DFT results

We ran PBEsol on NiCuIr in Imma, No. 74 (under 4.5 GPa) and found that its density of states within about 0.2 eV of the Fermi energy is 1.558 states/eV per atom, its spin polarization near the Fermi level is -5.84 % and its maximum site-projected spin moment is 0.286 Bohr magnetons.
We ran HSE06+BSE on Sr2AlTaO6 in P4/mmm (P4/mmm order with 67% unlike pairs) and found that its reflectance at 589 nm is 12.34 % and its optical constant n at 589 nm is 2.083.
We ran r2SCAN on NaCuMnSe2 in Cm, No. 8 and found that its net magnetic moment μ is 0.00 μ_B/atom.
We ran PBEsol on ZrW3O8 in Cm and found that its E_form is -2.14 eV/atom.
We ran HSE06 on Tl2TeCl4I2 in I4/m, No. 87 and found that its E_form is -0.72 eV/atom.
We ran r2SCAN on Ti3MoSi4C8 in R3m, No. 160 and found that its density of states within about 0.4 eV of the Fermi energy is 0.220 states/eV per atom.
We ran SevenNet-0 (machine-learned potential) on BaPbSc4O8 in F-43m, No. 216 and found that its bulk modulus B is 116 GPa.
We ran HSE06 on MgZr4N5 in I4/m, No. 87 and found that its calculated band-gap energy is 0.00 eV.
When MgNiAg4Si2S8 in Amm2 is calculated with PET-OMat-S (machine-learned potential), the lowest zone-center optical phonon frequency (negative if imaginary) is 38.65 cm⁻¹.
When Ta5Fe in P4/mmm, No. 123 is calculated with WC, the net magnetic moment μ is 0.07 μ_B/atom.
We ran PET-OMat-S (machine-learned potential) on Rh5Ni in P4/mmm, No. 123 and found that its elastic constant C44 is 163.6 GPa, its polycrystalline Poisson's ratio ν (Hill average) is 0.269, its longitudinal sound velocity v_l (polycrystalline) is 5.882 km s⁻¹, its transverse sound velocity v_t of the polycrystalline aggregate is 3.307 km s⁻¹ and its Debye temperature from elastic wave velocities is 459.8 K.
When SrSbAsO6 in P-31m, No. 162 is calculated with PBEsol, the calculated band-gap energy is 2.76 eV.
When CsPbBr3 in Amm2 is calculated with PET-OMat-S (machine-learned potential) (remark: doubtful), the E_form is -1.45 eV/atom.
When Ta2NbGe2 in P4/mbm, No. 127 is calculated with PBEsol, the lowest zone-center optical phonon frequency (negative if imaginary) is 70.76 cm⁻¹.
When cubic perovskite barium metasilicate is calculated with rigid-ion Morse (force field), the shear modulus (VRH average) is 76.89 GPa, the Hill Young's modulus E_H is 204.3 GPa, the elastic constant C11 is 219.6 GPa, the elastic constant C12 is 188.7 GPa, the elastic constant C44 is 188.7 GPa and the polycrystalline Poisson's ratio ν (Hill average) is 0.329.
When PtNiCu2Al6 in P3m1, No. 156 (-0.5% equibiaxial strain in (0001)) is calculated with PBEsol, the cell volume per atom is 14.6 Å³/atom.